Crystal  Space group  Functional  Calculated Eg [eV]  observed
Zn2MoTc2N6  Cm  HSE06  0.67  -
lithium bismuthate  Pccn, #56  HSE06  1.68  optical gap 1.7 eV (diffuse reflectance)
Mg4W2O9  C2/c, #15  r2SCAN+U  1.56  -
SrZr2NbN5  P-1, #2  r2SCAN  0.34  -
BeGe2P2  P-3m1, #164  r2SCAN+rVV10  0.00  -
AgAl2O4  Pnnm, #58  r2SCAN  0.90  -
Cs7LiSi8  Pa-3, #205  HSE06  1.99  -
LiZn3Ti2V2N8  P-4, #81  r2SCAN  0.00  -
Sb4Se5S  P21/c, #14  r2SCAN+rVV10  1.18  -
Sc2ZrO5  P-1  r2SCAN  4.31  -
Ba2SnO3  P21/c  r2SCAN  2.54  -
CrVSiO4F  C2/c, #15  r2SCAN  0.00  -